Q: What does GGA-PBEsol give for 2H delafossite copper aluminum dioxide (+1% biaxial strain in the (0001) plane) (remark: doubtful)?
A: The strain component in the direction normal to (0001) is -0.340 %.

Task: estimate the GGA-PBE result for Ba4HfO6 (barium hafnium oxide) (R-3c) (+0.5% biaxial strain in the (0001) plane).
Answer: strain component in the direction normal to (0001) -0.229 %

Q: What does GGA-PBE give for ordered In0.5Ga0.5AlO3 (R3) (-0.8% biaxial strain in the (0001) plane)?
A: The strain component in the direction normal to (0001) is 0.513 %.

Task: estimate the GGA-PBE result for ordered Na0.5Li0.5Ta0.5Nb0.5O3 (R3) (-0.8% biaxial strain in the (0001) plane).
Answer: strain component in the direction normal to (0001) 0.487 %

Task: estimate the GGA-PBE result for Hf2Zr2NbN5 (hafnium zirconium niobium nitride) (R3m) (-1.5% biaxial strain in the (0001) plane).
Answer: strain component in the direction normal to (0001) 1.374 %

Task: estimate the GGA-PBEsol result for hexagonal lanthanum sesquioxide (P-3m1) (-3% biaxial strain in the (0001) plane).
Answer: strain component in the direction normal to (0001) 3.867 %

Q: What does r²SCAN give for Zr4WC5 (zirconium tungsten carbide) (R-3m) (-1% biaxial strain in the (0001) plane)?
A: The strain component in the direction normal to (0001) is 0.607 %.

Q: What does GGA-PBE give for Hf2InC MAX phase (P63/mmc) (+1.5% biaxial strain in the (0001) plane)?
A: The strain component in the direction normal to (0001) is -0.765 %.

Task: estimate the GGA-PBE result for Hg2AsF (P-6m2) (+1.5% biaxial strain in the (0001) plane).
Answer: strain component in the direction normal to (0001) -0.620 %

Task: estimate the GGA-PBEsol result for ZrVWC2 (zirconium vanadium tungsten carbide) (R3m) (-1.2% biaxial strain in the (0001) plane).
Answer: strain component in the direction normal to (0001) 0.906 %

Task: estimate the GGA-PBEsol result for CrMnNi2As2 (P-62m) (+1% biaxial strain in the (0001) plane).
Answer: strain component in the direction normal to (0001) -1.064 %

Q: What does PBE+D3(BJ) give for Bi6Te5Se (P3m1) (-3% biaxial strain in the (0001) plane)?
A: The strain component in the direction normal to (0001) is 3.538 %.

Q: What does GGA-PBEsol give for 15R-SiC (R3m) (+2.4% biaxial strain in the (0001) plane)?
A: The strain component in the direction normal to (0001) is -0.477 %.

Q: What does r²SCAN give for Zr2W2C3 (R3m) (-0.5% biaxial strain in the (0001) plane)?
A: The strain component in the direction normal to (0001) is 0.369 %.

Q: What does r²SCAN give for ordered Mg0.2Zn0.8O (R-3m) (-0.5% biaxial strain in the (0001) plane)?
A: The strain component in the direction normal to (0001) is 0.358 %.

Task: estimate the GGA-PBE result for intermetallic GaPb3 (P6_3/mmc) (+2% biaxial strain in the (0001) plane).
Answer: strain component in the direction normal to (0001) -1.531 %

Task: estimate the GGA-PBE result for ordered Cd0.5Zn0.5Te (R3m) (+2% biaxial strain in the (0001) plane).
Answer: strain component in the direction normal to (0001) -1.272 %

Q: What does GGA-PBEsol give for Mg6As3Bi (R-3m) (+0.75% biaxial strain in the (0001) plane)?
A: The strain component in the direction normal to (0001) is -1.023 %.

Task: estimate the GGA-PBEsol result for Li4NCl (R-3m) (-2% biaxial strain in the (0001) plane).
Answer: strain component in the direction normal to (0001) 0.857 %

Task: estimate the PBE+D3(BJ) result for ordered In0.5Ga0.5S0.5Se0.5 (P-3m1) (+1.2% biaxial strain in the (0001) plane).
Answer: strain component in the direction normal to (0001) -0.767 %

Q: What does GGA-PBEsol give for In5GaPAs5 (P3m1) (-1.5% biaxial strain in the (0001) plane)?
A: The strain component in the direction normal to (0001) is 0.896 %.

Q: What does GGA-PBEsol give for Sn3SeTe2 (P-3m1) (-2.25% biaxial strain in the (0001) plane)?
A: The strain component in the direction normal to (0001) is 2.630 %.

Task: estimate the PBE+D3(BJ) result for CuSb2GaTe5 (P3m1) (+3.6% biaxial strain in the (0001) plane).
Answer: strain component in the direction normal to (0001) -4.072 %

Task: estimate the rev-vdW-DF2 result for ScGe2SbTe5 (P3m1) (+1.2% biaxial strain in the (0001) plane).
Answer: strain component in the direction normal to (0001) -0.961 %